DFT results

Q: What does OFR2 give for Zr2Ta3Si4 (P21/c)?
A: The density of states within about 0.4 eV of the Fermi level is 0.349 states/eV per atom.

Task: estimate the HISS result for Sr2Cu3Ga4Ge (P-4m2, no. 115).
Answer: density of states within about 0.4 eV of the Fermi level 0.313 states/eV per atom

Q: What does r2SCAN+SOC give for niobium(II) sulfide (P-3m1, no. 164)?
A: The density of states within about 0.4 eV of the Fermi level is 0.606 states/eV per atom.

Q: What does optB88-vdW give for Cu substituting for Ni (site 1 of 3) in Fe3CoPtNi3 (Fmmm) (16.7% Cu)?
A: The density of states within about 0.4 eV of the Fermi level is 0.902 states/eV per atom, the spin polarisation near the Fermi level is -42.62 % and the largest spin moment on one atom is 2.701 μB.

Q: What does r2SCAN-L give for a Li(i) (q = 0) center in GaB4P5 (R3m, no. 160) (30-atom cell)?
A: The density of states within about 0.4 eV of the Fermi level is 0.141 states/eV per atom.

Task: estimate the PBEsol result for a V(As) (q = 0) center (next to 6 Rh and 3 Ti) in TiRhAs (P31m, no. 157) (27-atom cell).
Answer: density of states within about 0.4 eV of the Fermi level 0.775 states/eV per atom

Task: estimate the LDA result for a P(C) center (site 1 of 3) in Si4C3Ge (Pmn2_1, no. 31) (1 in 12).
Answer: density of states within about 0.4 eV of the Fermi level 0.145 states/eV per atom

Task: estimate the HISS result for a V(F) (q = 0) center (next to 1 Ag) in SrAg2BiF8 (P-1, no. 2) (36-atom cell).
Answer: density of states within about 0.4 eV of the Fermi level 0.368 states/eV per atom

Q: What does HSEsol give for NbCo2Te3 (P2_1/m, no. 11)?
A: The density of states within about 0.4 eV of the Fermi level is 0.183 states/eV per atom and the largest spin moment on one atom is 1.972 μB.

Task: estimate the HSE06 result for an Al(Ag) (q = 0) center (next to 9 Ag and 3 Al) in Ag3Al (C2/c, no. 15) (32-atom cell).
Answer: density of states within about 0.4 eV of the Fermi level 0.229 states/eV per atom

Task: estimate the r2SCAN result for an Ag(Al) (q = 0) center (site 2 of 3) in Ag4Al3 (R3m, no. 160) (28-atom cell).
Answer: density of states within about 0.4 eV of the Fermi level 0.276 states/eV per atom

Q: What does PBEsol give for vanadium at the Mo position in MoAl12 (Im-3, no. 204) (1 in 4) (remark: doubtful)?
A: The density of states within about 0.4 eV of the Fermi level is 0.377 states/eV per atom.

Q: What does HSE06 give for a Mn(Ir) center in CaMg4Ir (Pmma, no. 51) (1 in 4)?
A: The density of states within about 0.4 eV of the Fermi level is 0.457 states/eV per atom, the spin polarisation near the Fermi level is -4.48 %, the net spin moment of the cell is 3.912 μB and the largest spin moment on one atom is 4.517 μB.

Task: estimate the HSE06 result for SrLaSi4 (I-4m2).
Answer: density of states within about 0.4 eV of the Fermi level 0.257 states/eV per atom

Q: What does r2SCAN+SOC give for Y8NSe3S3 (R-3m, no. 166)?
A: The density of states within about 0.4 eV of the Fermi level is 0.352 states/eV per atom.

Q: What does r2SCAN give for a neutral Ca-on-Ga antisite in Ca5InGa2 (Fmmm) (32-atom cell)?
A: The density of states within about 0.4 eV of the Fermi level is 0.698 states/eV per atom.

Task: estimate the r2SCAN result for In substituting for Ge in Ca5GaGe2 (I4/mcm) (1 in 8).
Answer: density of states within about 0.4 eV of the Fermi level 0.612 states/eV per atom

Task: estimate the HSE12 result for a V(Ca) (q = 0) center in CaYAgCu (F-43m, no. 216) (32-atom cell).
Answer: density of states within about 0.4 eV of the Fermi level 0.602 states/eV per atom

Task: estimate the HSE06 result for La2Pd4AuSb3 (C222, no. 21).
Answer: density of states within about 0.4 eV of the Fermi level 0.313 states/eV per atom

Task: estimate the LDA result for a V(As) (q = 0) center in Sc3As2Te (P6_3/mmc, no. 194) (48-atom cell).
Answer: density of states within about 0.4 eV of the Fermi level 0.390 states/eV per atom

Task: estimate the HSEsol result for rutile ruthenium oxide.
Answer: density of states within about 0.4 eV of the Fermi level 0.235 states/eV per atom

Task: estimate the BEEF-vdW result for Cu3BiS4 (Pmn21).
Answer: density of states within about 0.4 eV of the Fermi level 0.670 states/eV per atom

Q: What does HSE06 give for an In(Mg) (q = 0) center (13-fold site) in Mg6ZnIn2 (P-62m, no. 189) (27-atom cell)?
A: The density of states within about 0.4 eV of the Fermi level is 0.344 states/eV per atom.

Q: What does SCAN give for YbIr2 (Fd-3m)?
A: The density of states within about 0.4 eV of the Fermi level is 0.825 states/eV per atom.